When tungsten [Im-3m] (shear plane (112), shear direction [-1-11], constant isotropic confining pressure 4 GPa, all other stresses relaxed, stress and strain zeroed after pressurization) is calculated with r²SCAN, the distance between the W-W neighbours that the load stretches most (at 17.5% shear strain) is 3.447 Å, the distance between the W-W neighbours that the load stretches most (at 19.2% shear strain) is 3.479 Å and the distance between the W-W neighbours that the load stretches most (at 21% shear strain) is 3.511 Å.
When CH2CHCH2* on Mo(321) is calculated with rev-vdW-DF2, the shortest bond from adsorbate C to surface Mo is 2.20 Å, the longest C-H bond length within the adsorbate is 1.11 Å and the C-C bond length within the adsorbate is 1.45 Å.
When wurtzite GaN with B on 16.7% of the cation sites ((0001) film at -3% biaxial strain, one quasi-random Ga40B8N48 cell, single domain) is calculated with r²SCAN (remark: not checked against measurements), the piezoelectric constant e33 is -0.31 C/m², the piezoelectric constant e31 is -0.68 C/m², the piezoelectric constant e15 is -0.41 C/m² and the piezoelectric constant e31,f of a clamped film is -0.60 C/m².
When one Mg atom on free-standing monolayer h-BN with a V_B + 3 O complex (single B vacancy, 3 rim atoms replaced by O) is calculated with RPBE on r2SCAN+rVV10 geometries (remark: not checked against measurements), the barrier to pass through the sheet from where it lands is 2.77 eV.